Computed values

the Si–N bond-breaking reaction between H3PO4 and Si(OH)2-NH in the Si3N4 model ring Si(OH)2NH(SiH2NH) under aqueous conditions (3 additional explicit water molecules, 1 M etchant, associative mechanism) was studied in ωB97M-V/C-PCM//B3LYP-D4 (remark: this method missed its lab check; the change with temperature is unreliable; rough, as its top isn't a saddle; ωB97M-V's Si-N barriers are far below those from measured etch rates), where its log10 of the Eyring rate constant per bond (s⁻¹) at 80 °C and 1 M etchant equals 9.8 and its log10 of the Eyring rate constant per bond (s⁻¹) at 160 °C and 1 M etchant equals 8.4. Within r2SCAN-D4/SMD//B3LYP-D4, the aqueous wet-etch step in which water, with help from NH3, breaks the Si-O bond of the low-k OSG model Si(CH3)(OH)2-OSiH3 (3 additional explicit water molecules, 1 M etchant, associative mechanism) (remark: this method missed its lab check; the change with temperature is unreliable) is found to have a log10 of the Eyring rate constant per bond (s⁻¹) at 80 °C and 1 M etchant of 1.9. Si–Sn bond cleavage in SiH2(OH)-SnH3 (a cluster model of SiGeSn) by F⁻ in aqueous solution (3 additional explicit water molecules, 1 M etchant, direct pathway without adduct formation) was studied in ωB97M-V/C-PCM//B3LYP-D4 (remark: this method missed its lab check; the change with temperature is unreliable; a lower path may exist), where its log10 of the Eyring rate constant per bond (s⁻¹) at 80 °C and 1 M etchant equals 5.7. Within LC-ωPBE-D3(BJ)/SMD//B3LYP-D4, the oxidation of the Si–Ge bond in the SiGe cluster model Si(OH)3-GeH3 by H2O2 in aqueous solution (multistep oxidation in 1 M etchant with 3 extra explicit solvent waters) (remark: this method missed its lab check; the change with temperature is unreliable; ωB97M-V's barriers for Ge and SiGe are far above those from measured etch rates) is found to have a log10 of the Eyring rate constant per bond (s⁻¹) at 80 °C and 1 M etchant of -5.7.